MnZn6 in Cmmm, No. 65; MACE-MPA-0 (machine-learned potential); heat of formation 0.03 eV/atom
C3Ge2InNSi in Pm, No. 6; r²SCAN; heat of formation 0.12 eV/atom
ordered Hf0.5Zr1.5Co in Fd-3m, No. 227; GGA-PBE; heat of formation -0.23 eV/atom
AgCdS2Tl in P2/c, No. 13; PET-OMAD-S (machine-learned potential); heat of formation -0.31 eV/atom
MoReS6Ti in Cm, No. 8; HSE (remark: doubtful: it includes the strain energy of another functional's geometry); heat of formation -0.94 eV/atom
GeIn2O6Zn in R3, No. 146; HSE; heat of formation -1.64 eV/atom
S5Zr in Cmcm, No. 63; MACE-MPA-0+D3(BJ) (machine-learned potential); heat of formation -0.77 eV/atom
Dy2S2Te in I4/mmm; PET-OMat-S (machine-learned potential); heat of formation -1.59 eV/atom
RhTa in P4/nmm, No. 129; vdW-DF3-opt1; heat of formation -0.41 eV/atom
Mg2Sc6O in Fm-3m; AM05 (remark: doubtful: it includes the strain energy of another functional's geometry); heat of formation -0.68 eV/atom
AgCu2Ru5 in Cm; HSE; heat of formation 0.38 eV/atom
As3Ga6InSb4 in R3m, No. 160; vdW-DF (remark: doubtful: it includes the strain energy of another functional's geometry); heat of formation -0.17 eV/atom
Cl6PdSr in R-3, No. 148; HSE; heat of formation -1.18 eV/atom
BaGa6Pd in P4/mmm, No. 123; TM (remark: doubtful: it includes the strain energy of another functional's geometry); heat of formation -0.49 eV/atom
AuC2HgZr4 in P-6m2, No. 187; PET-OMAD-S (machine-learned potential); heat of formation -0.74 eV/atom
CaO6Zn5 in P3m1, No. 156; BLYP; heat of formation -1.82 eV/atom
ordered Pb3Si0.5Ge0.5O in P4/mmm, No. 123; r²SCAN; heat of formation -0.12 eV/atom
F6MoTl in Fm-3m, No. 225; r²SCAN; heat of formation -2.53 eV/atom
Al2AsBP2 in P3m1, No. 156; GGA-PBEsol; heat of formation -0.26 eV/atom
Ga4N2PAs in Cm; r²SCAN; heat of formation -0.24 eV/atom
pyrite-type manganese ditelluride in Pa-3, No. 205; rev-vdW-DF2; heat of formation -0.09 eV/atom [experiment: formation enthalpy = -30 kcal/mol (298 K)]
ordered LaNiSn0.5Si0.5N in P4mm, No. 99; r2SCAN-L; heat of formation -0.97 eV/atom
ordered K0.5Na0.5Sr0.5Ca0.5I3 in R3, No. 146; GGA-PBEsol; heat of formation -1.72 eV/atom
Al2Co3Se6 in R3, No. 146; GGA-PBEsol; heat of formation -0.31 eV/atom